Compound & System & Method & Remark & Absolute IR intensity A per cell (E-field perpendicular to the surface) [km/mol] \\
\hline
hydroxylated α-cristobalite SiO$_2$(101) (single silanols, 4.9 OH/nm²) & band of the bend of OH bonded to Si (mixed with the Si-O stretch of OH bonded to Si; motion of the slab's own bonds; 5 modes per cell) at the reacting site after the step Sn-O-H* + HfCl4 → Sn-O-HfCl3* + HCl (earlier: SnCl4 binds at O-H and loses Cl as HCl, then H2O replaces the grafted group's Cl with OH, releasing HCl (three times)), 1.6 nm² cell & r²SCAN+rVV10 & not checked against measurements; the product may have lower forms & 240 \\